Simulation summary

[r²SCAN+rVV10] cluster of 3 Cu atoms on TiN(111) where the next N layer is replaced in full by F, minimum-energy piled-up or vertical arrangement (remark: an idealized termination): shortest Cu-Cu bond length in the cluster = 2.26 angstrom, shortest bond length to surface F = 2.00 angstrom, Bader charge transfer from the cluster to the support (positive when the cluster loses electrons) = 0.79 e, Hirshfeld net spin population N↑ − N↓ of the cluster = 0.0 μ_B, E_adh (vs. isolated cluster at its as-adsorbed geometry, positive if bound) = 1.06 eV
[HSE06] an O vacancy with added NH near the interface of amorphous HfO2 on amorphous InGaZn4O7, 0.6 Å into the amorphous InGaZn4O7 from interface 1 (remark: one site in one model; a nearby site is lower; a lower state of another sort isn't counted; includes a wider rearrangement of the stack; a lower structure may be missing; not checked against measurements): NH binding energy in the n-type limit (εF at the CBM of amorphous InGaZn4O7, isolated-radical reference, positive means bound) = 4.34 eV
[r²SCAN+rVV10] amorphous Si3N4 slab bearing 4.3 NH2 and 4.3 NH per square nanometer of surface, etch step (*N)3SiF + HF(g) + NH3(g) → (*N)2SiF2 + *NH + NH3(g) (HF breaking the Si-N back bond, with NH3 as the proton's relay), central Si with r(Si–F) = 1.60 Å and r(Si–N) = 1.73, 1.76, 1.78 Å before reaction, scissile bond 1.73 Å, A_cell = 1.16 nm² (remark: not checked against measurements; a better way to the gas may need less; its edge-sharing tetrahedra may be unusually reactive; one patch of a glass that a learned potential made; one site of one small amorphous model; other bonds change too; the surface is metastable, as it has a lower form): energy required to desorb the volatile reaction product = 0.47 eV
[RPBE//r²SCAN+rVV10] ZrF4(-111) in the β phase, reaction Zr(CH3)* + F* + CH4(g) → Zr(CH3)2* + HF(g) at a top Zr atom (originally bonded to 6 F), 1.80 nm² supercell (remark: not checked against measurements): reaction energy of the ligand's uptake = 2.86 eV